DFT results

a Ga dangling bond (backed by three N) with added H near the interface of Al2O3 on Al0.25Ga0.75N(0001), 0.8 Å into the Al0.25Ga0.75N from interface 1, the Ga face, (0001), of Al0.25Ga0.75N against Al2O3
functional: TASK
remark: one site in one model; a metastable level in HSE06; a lower structure may be missing; the passivant doesn't stay bonded at the defect; the defect moves or rebonds away from this site; the same calculation in HSE06 missed its lab check
thermodynamic charge transition level ε(+2/+1) referenced to the Al0.25Ga0.75N valence band maximum: 1.85 eV

N vacancy near the interface of a Si3N4 layer on the polar faces of Al0.25Ga0.75N, 4.0 Å from the N-face Al0.25Ga0.75N (000-1) interface (interface 2) into the amorphous Si3N4, bonded to 3 Si
functional: TASK
remark: one site in one model; the defect moves or rebonds away from this site; the same calculation in HSE06 missed its lab check
thermodynamic charge transition level ε(+1/-1) referenced to the Al0.25Ga0.75N valence band maximum: 2.97 eV